Calculated properties

Task: estimate the r2SCAN+SOC result for ordered YLiSe0.75S0.25Te in Pm.
Answer: calculated smallest direct gap 2.115 eV

Q: What does r2SCAN+D3(BJ) give for CaBi2S4 in R-3m?
A: The hole mass (harmonic mean over directions) is 0.852 m_e, the shear modulus (Hill average) is 23.76 GPa, the Young's modulus (Hill average) is 59.22 GPa, the elastic constant C11 is 98.28 GPa and the elastic constant C12 is 27.83 GPa.